{"compound": "zinc blende InSb", "space_group": "F-43m", "system": "(110) facet, thickness t = 13.9 Å", "method": "revTPSS", "IP [eV]": 4.54, "measured": "ionisation energy = 4.77 eV (single crystal, (110) face, 300 K, p-type, 5e14 cm-3, photoelectric emission)"}
{"compound": "TlSe-type TlInS2", "space_group": "I4/mcm", "system": "(100) surface, 11.6 Å film", "method": "r²SCAN", "IP [eV]": 6.15}